Simulation summary

When Zr6Ta3Ir2Rh in Cmmm (under biaxial strain of +1.5% in the (100) plane) is calculated with DFT-PBEsol, the density of states within about 0.4 eV of the Fermi level is 0.899 states/eV per atom, the energy relative to the unstrained cell is 5.991 meV/atom and the mean in-plane stress, positive in tension is 3.376 GPa.